Formula	Symmetry	System	Functional	Result
Ti5Si (titanium silicide)	Cmmm	-	MACE-MPA-0 (machine-learned potential)	bulk modulus K 124 GPa
C1 Si9 Sn4	Cm	[001] axis strained uniaxially by -0.8%	BEEF-vdW	total energy per atom referenced to zero strain 0.647 meV atom⁻¹; tension-positive uniaxial stress -1.132 GPa